Simulation summary

Si32P4O74 supercell representing PSG with Si/P = 8, one H2 molecule, at one cell's bottleneck, in a ring of 7 Si, 1 P and 8 O atoms, centred 2.16 Å from the nearest atom of the undisturbed glass, closest contact H to O 2.18 Å, at the transition state | r²SCAN+rVV10 (remark: the glass is a bond-switching model) | net Bader charge on the molecule 0.00 e | molecular bond distance d_mol 0.741 Å | max. glass-atom displacement 0.33 Å | ΔE_strain of the amorphous host 0.18 eV
gas-phase electron-impact dissociative ionization e + GaH(OH)2 → GaH(OH)⁺ + OH + 2e | B2GP-PLYP-D3(BJ)//ωB97X-D3(BJ) (remark: not checked against measurements) | thermochemical threshold at 0 K 11.72 eV
V (Im-3m), [001](110) slip | RPBE on r²SCAN geometries (remark: not checked against measurements) | unstable stacking-fault energy, relaxed only along the normal 1275 mJ/m²
COOH/Ru(0001) with 1.3 preadsorbed C6H5C2H5 per nm², 1.59 nm² cell, PhEt: ethylbenzene | optB88-vdW//rev-vdW-DF2 (remark: the same calculation in rev-vdW-DF2 missed its lab check on clean surfaces; the clean surface's cell may differ in width) | ΔE_ads relative to the clean surface (positive = weaker adsorption) -0.29 eV
β-Ga2O3 (C2/m), molybdenum incorporated on the gallium sublattice, on the 4i site with 4 O neighbours at a mean 1.85 Å | DD-RSH-CAM | most positive thermodynamically stable charge state 3 e | lowest stable charge state 0.00 e
amorphous Ga-Zn-O with Ga:Zn = 1:1, Zn atom (neighbours O at 1.88, 1.94 and 2.04 Å; H at 1.68 Å; nearest metal Zn at 2.76 Å; 1.68 Å from the defect) at an O vacancy holding one H (charge 0; as H on metal; the missing O was bonded to 2 Ga and 1 Zn; nearest metals Ga at 1.6 Å, Ga at 2.0 Å, Zn at 2.2 Å, Ga at 3.3 Å and Ga at 3.5 Å) | LAK on r²SCAN geometries (remark: a learned potential made the glass; it may ionize in a larger cell; this form is never the stable one in HSE06) | s-like net spin within the atom's PAW radius 0.013 electrons | spin-up minus spin-down p occupancy of the atom's PAW sphere 0.018 electrons | d spin density integrated over the atom's PAW sphere 0.006 electrons
SiH4 adsorbed on bare bixbyite Y2O3(111), coverage 0.52 per nm², intact | r²SCAN+rVV10 (remark: not checked against measurements) | adsorption energy, negative when adsorption is favourable -0.82 eV
gas-phase reaction GaCl2(NHEt) → GaCl2 + NHEt | a collision-limit estimate on ωB97M-V//PBE0-D3(BJ) (remark: not checked against measurements) | log10 of an upper bound on the high-pressure rate constant in s⁻¹ at 200 °C -17.5 | log10 of an upper bound on the high-pressure rate constant in s⁻¹ at 300 °C -11.1 | log10 of an upper bound on the high-pressure rate constant in s⁻¹ at 400 °C -6.6
amorphous Si3N4 with 4.3 NH2 and 4.3 NH per nm², reaction [C3H4F3S]* + MoO2Cl2 → Cl* + [C3H4F3S]MoO2Cl at a full inhibitor layer of CF3C2H4SH (bound by CF3C2H4SH + NH2* → C3H4SF3* + NH3; 3.4 per nm²), less one molecule per cell,, 1.16 nm² cell | rev-vdW-DF2//r²SCAN+rVV10 (remark: not checked against measurements; its edge-sharing tetrahedra may be unusually reactive; one patch of a glass that a learned potential made; the by-product is still bonded; the reference layer relaxed to a lower form; the slab has a lower form) | relative energy of the intermediate still holding the byproduct (separated reactants = 0) 0.72 eV
Ge_db + F (site back-bonded to three Ge) near the interface of a HfO2 film on a Ge(001) substrate, 0.4 Å into the Ge from interface 1, the upper (001) face of Ge against HfO2 | HSE (remark: one site in one model; the site was built around H, so may be tight; a lower structure may be missing; not checked against measurements) | ΔE_pass (molecular F2 reference, E_F at Ge midgap, negative if exothermic) -3.93 eV | ΔE_rxn for passivation (HF in, 1/2 H2 out, E_F at Ge midgap, neg. = exothermic) -1.03 eV
amorphous InGaZnO4 (cooled at 3 K/ps), O atom (bonded to 2 In and 1 Ga at 1.82 to 2.16 Å) (the lower in coupling of 2 such), defect-free, quenched sample 2 | HSE06 on r²SCAN geometries (remark: such values missed their lab check; a learned potential made the glass) | oxygen-17 quadrupolar coupling C_Q 4.54 MHz
gas-phase reaction SiF3I → SiF3 + I | rev-vdW-DF2//PBE0-D3(BJ) | enthalpy of reaction at 298 K 310.4 kJ/mol
hydroxylated monoclinic ZrO2(-111), with 4.5 bridging OH per nm², reaction HfCp2Me2 → Hf(C5H5)2Me* + Me* (HfCp2Me2 = bis(cyclopentadienyl)dimethylhafnium), 1.33 nm² cell | rev-vdW-DF2//r²SCAN+rVV10 (remark: not checked against measurements) | energy of the adsorbed products relative to the separated reactants, with surface annealing -0.98 eV
a free-standing (110) film of 4 cation layers cut from α-PbO2-type (Pbcn) SnO2, indexed on a 4.7 × 5.7 × 5.2 Å cell, bare | r²SCAN+rVV10 (remark: not checked against measurements) | effective coordination number in cation layer 1 from the surface, averaged over both faces 5.4 | effective coordination number in cation layer 2 from the surface, averaged over both faces 6.0
Ga–N bond cleavage in Ga(OH)2(H2O)-NHGa(OH)2(H2O) (GaN cluster model) by HF2⁻ and NH4⁺ in aqueous solution, 3 further explicit waters, etchant at 1 mol/L, its parts already together, a path on which the metal first binds the new group | r²SCAN-D4/SMD//B3LYP-D4 (remark: this method missed its lab check; includes the metal's uptake of water; the metal may hold too few waters; forms with a further bridge, which can be much lower, were left out) | ΔG of the product complex vs. separated reactants (25 °C) -45.4 kJ/mol
a-SiO2 with 4.1 OH/nm², etch step (*O)Si(OH)3 + H2O(g) → *OH + Si(OH)4(g) (H2O breaking the last Si-O back bond; once the site has reacted with 1 H2O), at a site where one Si atom starts bonded to O at 1.61, O at 1.62, O at 1.63, O at 1.64 Å, 1.45 nm² cell | r²SCAN+rVV10 (remark: one patch of a glass that a learned potential made; one site of one small amorphous model; the surface is metastable, as it has a lower form) | zero-point vibrational energy correction to the barrier from the adsorbed state -0.10 eV | ΔZPE of the transition state relative to the separated reactants 0.01 eV | ZPVE correction to the adsorption energy before reaction 0.11 eV | zero-point energy correction to the reaction energy, from separated reactants to separated products 0.00 eV